TiNi4P2 in P42/mnm by r2SCAN+rVV10 -> density of states N(E) averaged over approximately E_F ± 0.4 eV 0.727 states/eV per atom
SnPS3 in P21/c, Te substituting for P, 1 in 8 by DD-RSH-CAM (remark: doubtful) -> calculated largest gap near E_F 1.326 eV
trigonal Hf3PtCu2Zn3 in P31m, #157, neutral Pt antisite on the Zn site, 27-atom supercell, referenced to the pure elements by PBEsol -> defect formation energy -1.04 eV
tetragonal Ga2GeSe in I-42d, #122 by r2SCAN+D3(BJ) -> average volume per atom 23.5 Å3/atom
delafossite ScCuO2 in R-3m, #166, (11-20) face, 9.6-Å-thick slab by PBEsol -> electron affinity χ 2.02 eV
ScAuSn, slab model of the (10-10) surface, ~8 Å thick, indexed on the ordered crystal's axes by mBEEF -> calculated bandgap energy 0.00 eV
orthorhombic Na5MoNO4 in Cmcm, #63, N-site C, site fraction 1/4 by RS-DDH (remark: doubtful: differences from other cells or methods may come from unequal k-meshes, smearings or other settings) -> largest atomic spin magnetic moment 0.436 Bohr magnetons
ReO3-type aluminium trifluoride, neutral interstitial He atom, cell size N_atoms = 64 by PBEsol -> calculated largest gap near E_F 7.625 eV, calculated energy gap between occupied and unoccupied states 7.625 eV [lab value: undoped AlF3 (R-3c): band gap = 11.0 eV (approximate value)]
rhombohedral CoSnF6 in R-3, #148 by HSE12 -> net magnetization 0.38 μ_B/atom
hexagonal TiMnGaC in P-6m2, #187, neutral Mn vacancy defect, 32-atom supercell, referenced to the pure elements by PBEsol -> defect formation energy 2.82 eV
hexagonal Ca2PdCuP2 in P-6m2, #187, neutral interstitial O atom, 24-atom supercell, referenced to the pure elements by PBEsol -> defect formation energy -2.77 eV
monoclinic BaSr3Zr4O12 in Pm, #6, Zr-site La (site 1 of 2), site fraction 1/8 by HSE06 -> calculated largest gap near E_F 4.465 eV, calculated energy gap between occupied and unoccupied states 0.000 eV, total magnetic moment per cell 1 Bohr magnetons, largest atomic spin magnetic moment 0.234 Bohr magnetons
tetragonal Ti2Fe2Rh2GaAl in P-4m2, #115, Ti-site Ta (site 2 of 2), site fraction 1/8 by r2SCAN -> a-axis lattice constant 4.201 Å, c 5.942 Å, average of the 8 shortest interatomic distances from the doping site 2.576 Å, per-atom volume change ΔV/V_0 0.804 %
monoclinic MnAlB in C2/m, #12, neutral Al vacancy defect, 36-atom supercell, referenced to the pure elements by r2SCAN+rVV10 -> defect formation energy 2.47 eV
cubic carbon in Fd-3m, #227, Ga at a substitutional site, site fraction 1/54 by SCAN (remark: doubtful: it includes the strain energy of another functional's geometry) -> substitution energy 8.76 eV
KFeAs in P4/nmm, (100) surface, 7.7 Å film by PBEsol+DMFT -> calculated bandgap energy 0.00 eV
orthorhombic NbCo in Pnma, #62, (001) face, 7.5-Å-thick slab by GAM (remark: doubtful: it includes the strain energy of another functional's geometry) -> surface energy 2.72 J/m²
orthorhombic Sc4SbTe3 in Cmmm, #65 by PBEsol -> average volume per atom 24.5 Å3/atom
rhombohedral Hf2Mn3Ge in R-3m, #166, neutral Hf vacancy defect, 24-atom supercell, referenced to the pure elements by PBEsol -> defect formation energy 3.57 eV
tetragonal Mg2Rh4SnGe in P4/mmm, #123, neutral interstitial C atom, 32-atom supercell, referenced to the pure elements by PBEsol -> defect formation energy 2.92 eV
rhombohedral yttrium oxide chloride, Cl-site Br, site fraction 1/8 by rVV10 -> calculated largest gap near E_F 4.061 eV, calculated energy gap between occupied and unoccupied states 4.061 eV
monoclinic Sn3Ge7Si2 in Cm, #8, neutral Ge vacancy defect (site 5 of 7), 36-atom supercell, referenced to the pure elements by SevenNet-0 (machine-learned potential) -> defect formation energy 0.91 eV
tetragonal strontium iron molybdenum oxide in I4/m, #87, (100) face, 5.5-Å-thick slab by LDA -> work function φ 3.12 eV
monoclinic AgIn2Te3I in Cm, #8, (010) face, 4.4-Å-thick slab by HSE06 -> electron affinity χ 3.44 eV
WSi2C3 in I-4m2, (100) surface, 9.3 Å film by HSE06 -> density of states N(E) averaged over approximately E_F ± 0.2 eV 0.127 states/eV per atom
alpha-trizinc diphosphide, Zn-site Se (site 3 of 3), site fraction 1/24 by r2SCAN+SOC -> substitution energy 1.54 eV
trigonal In7GaSe6S2 in P3m1, #156, neutral Ga antisite on the In site (site 7 of 7), cell size N_atoms = 48 by r2SCANh -> calculated largest gap near E_F 1.314 eV, calculated energy gap between occupied and unoccupied states 1.314 eV
triclinic Ta2AgF12 in P-1, #2, two-dimensional crystal, number of layers: 2 by HSE06+D3(BJ) -> density of states N(E) averaged over approximately E_F ± 0.2 eV 0.371 states/eV per atom
cubic Pt3In8Ga in Pm-3m, #221, Pt-site Ni, site fraction 1/6 by r2SCAN -> a-axis lattice constant 6.417 Å, average of the 8 shortest interatomic distances from the doping site 2.689 Å, per-atom volume change ΔV/V_0 -1.263 %
trigonal Nb3AlC2N2 in P3m1, #156, neutral Nb vacancy defect (next to 4 C), 32-atom supercell, referenced to the pure elements by rev-vdW-DF2 (remark: doubtful: it includes the strain energy of another functional's geometry) -> defect formation energy 3.62 eV
tetragonal ScNiGa5 in P4/mmm, #123, neutral Ga antisite on the Ni site, cell size N_atoms = 28 by r2SCAN -> mean outward displacement of first-shell atoms from the defect site 0.097 Å, maximum host-atom displacement 0.099 Å
Sc3Co2In4 in P-6, neutral Sc-on-In antisite (10-fold site), 27-atom cell by r2SCAN+rVV10 -> density of states N(E) averaged over approximately E_F ± 0.4 eV 0.511 states/eV per atom, spin polarization P close to the Fermi level -9.31 %, total magnetic moment per cell 1.694 Bohr magnetons, largest atomic spin magnetic moment 1.072 Bohr magnetons